DFT results

We ran r²SCAN with semicore states on a Zn atom (bonded to 5 O at 2.01 to 2.14 Å) in In-Ga-Zn oxide (amorphous, 5:1:3 metal atomic ratio) (defect-free, melt-quenched sample 2) (remark: such values missed their lab check; a learned potential made the glass) and found that its ⁶⁷Zn quadrupolar coupling constant C_Q is 17.1 MHz.

When an In atom (bonded to 4 O at 1.98 to 2.12 Å) in amorphous InGaZnO4 of low density (4.75 g/cm³) (defect-free, quenched sample 4) is calculated with r²SCAN with semicore states (remark: such values missed their lab check, which had only other elements; a learned potential made the glass), the ¹¹⁵In quadrupolar coupling constant C_Q is -362 MHz.

We ran PBEsol on r²SCAN+rVV10 geometries on a free-standing (100) nanosheet of β-Ga<sub>2</sub>O<sub>3</sub> (C2/m) containing 6 layers of cations (indexed using lattice parameters 12.2, 3.0 and 5.8 Å, 2×1 simulation cell, 2 HF per 35 Å² added to each of the two surfaces) (remark: not checked against measurements; sensitive to the arrangement of H) and found that its absolute vacuum-level difference between the two surfaces is 0.01 eV.

We ran r²SCAN+rVV10 on rock-salt MgO with 2 Ca for Mg in 16 formula units (one quasi-random cell, stress-free, space group Fmmm, pseudocubic axes a ≤ b ≤ c) (remark: this method missed its lab check) and found that its soft-mode frequency ω<sub>s</sub> in the a direction is 321 cm⁻¹, its frequency of the soft mode polarized along b is 321 cm⁻¹, its soft-mode frequency (E ∥ c) is 263 cm⁻¹, its soft-mode dielectric strength normalised to the sum over all polar phonons (E ∥ a) is 0.14, its soft-mode share of the b-axis lattice permittivity is 0.14 and its ratio of the soft-mode dielectric strength to the ionic permittivity along c is 0.13.

We ran r²SCAN ΔSCF on HSE06 geometries on an Al atom (bonded to 6 O at 1.78 to 2.26 Å; 5.7 Å into the amorphous Al2O3 from the interface) in a stack of bixbyite-In<sub>2</sub>O<sub>3</sub>(001)/a-Al<sub>2</sub>O<sub>3</sub> heterostructure (remark: atoms' shifts narrowly missed their lab check; one small model of the interface; the frozen core made Al's shifts 12% off in test molecules) and found that its Al 2p core-level shift with respect to the mean binding energy in the a-Al<sub>2</sub>O<sub>3</sub> interior is -0.52 eV.

We ran RPBE//rev-vdW-DF2 on cleavage of SiClN(CH<sub>3</sub>)<sub>2</sub>* into N(CH<sub>3</sub>)<sub>2</sub>* and SiCl* on IrSi(011) terminated by Si (axis convention b < a < c) (remark: not checked against measurements) and found that its energy change of the surface reaction, each species adsorbed on its own is 0.32 eV.

We ran RPBE//r²SCAN+rVV10 on the reaction Co(CO)3(NO) → Co(CO)2(NO)* + CO* on bare Cu(111) (0.88 nm² cell) (remark: r2SCAN+rVV10 missed its lab check on barriers) and found that its activation barrier from the adsorbed state is -0.20 eV and its E<sub>TS</sub> − E(separated reactants) is 0.95 eV.

When SiF adsorbed on Mo(111) (lateral cell area: 1.2 nm²) is calculated with rev-vdW-DF2 (remark: a forced packing, past saturation), the adsorbate formation energy, averaged over all adsorbates at 13.3/nm², with respect to HF(g), SiH<sub>4</sub>(g) and H<sub>2</sub>(g) is -2.17 eV.